Compound & Case & Theory & Remark & Result \\
\hline
amorphous InGaZnO4 of low density (5.53 g/cm³) & O atom (neighbours Zn at 1.98 Å (which has 4 O), In at 2.06 Å (5 O), In at 2.07 Å (5 O), In at 2.48 Å (6 O); 2.63 Å from the defect) at an O vacancy holding one H (charge +1; as H on metal; the missing O was bonded to 3 In and 1 Ga; nearest metals Ga at 1.9 Å, In at 2.2 Å, In at 2.4 Å, In at 2.6 Å and Zn at 3.3 Å) & LAK on r²SCAN geometries & such values missed their lab check; a learned potential made the glass; includes a lasting rearrangement of the glass & NQCC C_Q for ¹⁷O 2.99 MHz; quadrupolar asymmetry 0.40 \\
amorphous SiO$_{2}$ with 4.1×10¹⁴ OH/cm² & Mo(CO)6 adsorbed on a full inhibitor layer of trimethoxy(phenyl)silane (bound by SiPh(OMe)3 + H* → SiC8H11O2* + CH4O; 2.1 per nm²), 1.45 nm² surface unit cell, gas-phase pressure of 10 Pa & transition-state theory on HSE06-D3(BJ)//r²SCAN+rVV10 & not checked against measurements; one patch of a glass that a learned potential made; the slab has a lower form; with estimated vibrations & lg θ$_{eq}$ for molecular adsorption at 250 °C, with no reactions considered -6.7 \\